- monoclinic (P21/c) ZrO2 with Y on 3.12% of the cation sites, Ga on 3.12% of the cation sites and compensating vacancies on 1.56% of the O sites, stress-free, one quasi-random Zr30YGaO63 cell: r²SCAN+rVV10 effective coordination number (ECN) of Y 6.8, mean bond length around Y 2.256 Å, effective coordination number (ECN) of Zr 6.6, mean bond length around Zr 2.138 Å, effective coordination number (ECN) of Ga 4.5, mean bond length around Ga 1.954 Å